Calculated properties

- antiparallel bilayer of MoSi2N4 in AbBcBbA CbBaBbC stacking, sites lettered from the bottom, anions in capitals: r2SCAN+rVV10 (remark: not checked against measurements) energy relative to AbBcBbA BaAcAaB stacking 39.42 meV per unit cell
- antiparallel bilayer of WSi2N4 with its upper layer shifted 5/6 of the cell's long diagonal from AbBcBbA AcCbCcA stacking, sites lettered from the bottom, anions in capitals, AbBcBbA BaAcAaB is at 1/3: r2SCAN+rVV10 (remark: not checked against measurements) energy relative to AbBcBbA BaAcAaB stacking 60.94 meV per unit cell, vdW gap d_vdW (atomic plane to atomic plane) 3.282 Å